DFT results

BiCuMn2Te4 [Cm], +4.5% biaxial strain in the (010) plane, other dimensions held | GGA-PBE | net magnetization 1.25 Bohr magnetons per atom
CdS3SeZn3 [R3m] | PBE+D3 | harmonic average of the effective mass of holes over crystal directions 0.340 m₀
TiMoAlC [P-3m1], at 6 GPa | GGA-PBEsol | lowest q = 0 optical phonon frequency ν_opt (minus sign if imaginary) 99.96 cm⁻¹
Rb4KNaAu2O2 [P4/mmm], -1.5% biaxial strain in the (001) plane | HSE03 | theoretical direct band gap 1.174 eV